Computed values

crystal & system & method & remark & adsorption-induced work function change [eV] & top harmonic vibrational frequency of the adsorbed species [1/cm] \\
\hline
TaCl adsorbed on Al-terminated Al3Ta(110) precovered with 8.6 C per nm² & 1.4 nm² cell & rev-vdW-DF2 & the surface itself rearranges; the layer has a lower arrangement that the search missed; may include a further rebuilding of the surface & 0.32 & 355 \\